| Formula | Case | Theory | Remark | Quadrupole coupling eQVzz/h of ²⁷Al [MHz] | Net spin on the atom (in its Voronoi cell) [electrons] |
|---|---|---|---|---|---|
| wurtzite AlN | (Si<sub>Al</sub> + V<sub>N</sub>) complex, charge -1, spin 1/2, about Cs symmetry, nucleus: Al with 3 N at 2.00 to 2.01 Å, with the most spin | PBEsol on HSE06 geometries | - | 5.42 | 0.188 |
| θ-Al<sub>2</sub>O<sub>3</sub> | (N<sub>O</sub> + V<sub>Al</sub>) complex, charge -1, spin 1/2, on the Al site with 4 O at a mean 1.77 Å and the O site with 3 Al at a mean 1.79 Å, about C1 symmetry, nucleus: Al with 5 O at 1.79 to 2.06 Å, part of the defect, 4.82 Å from the atom with the most spin | DD-PBE0 on HSE06 geometries | this charge is never the stable one | -13.6 | 0.000 |